Simulation summary

r2SCAN+rVV10 predicts that BeAl2S4 in I-42m has a volume of 19.0 Å³ per atom. r2SCAN+D4 predicts that SiCH6Br2 in P-1 has a net magnetic moment of 0.00 μB per atom. an optimally tuned hybrid gives NaSi in P-43n a calculated band gap of 1.40 eV. r2SCAN+U predicts that monoclinic TiU2O6 in C2/c has a largest atomic moment of 1.68 μB, a magnetisation of 0.00 T and a lead of parallel spins over the best other order of -1 meV per magnetic atom.